DFT results

compound; symmetry; system; functional; remark; result; experimental value
Al3Nb2Ni; P6_3/mmc; point defect V_Al (q = 0), 36-site supercell, all Δμ = 0 relative to the elemental phases; BEEF-vdW; doubtful: it includes the strain energy of another functional's geometry; E_form 2.99 eV; -
wurtzite OZn; P6_3mc; -; DFT-HSE06; -; "theoretical widest gap in the density of states around EF 2.533 eV; theoretical highest occupied to lowest unoccupied eigenvalue gap 2.533 eV"; band gap = 3.2 eV (300 K)
Cu4Pt; I4/m; -; r²SCAN+SOC; -; theoretical band gap 0.00 eV; -
Mn2CoAl; F-43m; Zn substituting for Al, 12.5% Zn; DFT-HSE06; doubtful: the moment doesn't fit the electron count, so bands are partly filled on this k-mesh; "theoretical highest occupied to lowest unoccupied eigenvalue gap 0.000 eV; M_tot per cell 63.75 μB; maximum local spin moment 3.739 μB"; -
CdSeTe5Zn5; P3m1; -; DFT-r2SCAN; -; "a-axis length 4.316 angstrom; cell length c 21.30 angstrom"; -
LiLuS2; R-3m; -; r²SCAN+rVV10; -; cell volume per atom 19.1 A^3/atom; -
ordered Sr0.25Ca0.75Pd; P4/mmm; point defect Ca_i (q = 0), supercell size: 32 atoms; DFT-r2SCAN; -; density of states within about 0.4 eV of the Fermi energy 0.318 states/eV per atom; -
S2Sb2Se; -; free-standing 2D crystal; DFT-PBEsol; -; "average nearest-neighbor distance ⟨dNN⟩ 2.551 angstrom; thickness excluding van der Waals radii 5.500 angstrom; a-axis length 3.870 angstrom; length of lattice vector b 10.47 angstrom; average S nearest-neighbor distance 2.503 angstrom; average Se nearest-neighbor distance 2.742 angstrom"; -